First-principles data

Task: estimate the RPA@r2SCAN result for Ta3B4 in Immm.
Answer: E_f -0.81 eV/atom

Q: What does DFT (PBEsol) give for La4Cu4O4SSe3 in P4mm (+0.8% uniaxial strain along [110])?
A: The average volume per atom is 17.2 A^3/atom.

Task: estimate the mBJ result for AuGaOS in P21/c.
Answer: optical transition energy (median) 6.604 eV

Q: What does hybrid DFT (HSE06) give for Al3NiHf2 in R-3m?
A: The calculated electronic band gap is 0.00 eV.

Task: estimate the SOGGA result for Pt3Ta2 in Cmcm.
Answer: electronic DOS in a window of about ±0.2 eV centered on the Fermi energy 0.829 states/eV per atom

Task: estimate the hybrid DFT (HSE06) result for Lu2LaO4 in Cmcm.
Answer: electronic DOS in a window of about ±0.4 eV centered on the Fermi energy 0.114 states/eV per atom

Q: What does DFT (PBEsol) give for HgCd2Te3 in I4/mmm?
A: The E_f is -0.19 eV/atom.

Task: estimate the DFT (PBEsol) result for ZrNi3Ge2Si2 in Pm.
Answer: average volume per atom 13.9 A^3/atom